According to PBEsol, the band of the O-H stretch of OH bonded to Si (4 modes per cell) on Si(100)-2×1 saturated with one OH and one H per dimer (OH groups aligned on one side of the row) (1.2 nm² surface cell) (remark: not checked against measurements) has an IR intensity per cell from the dynamic dipole normal to the surface of 72 km/mol.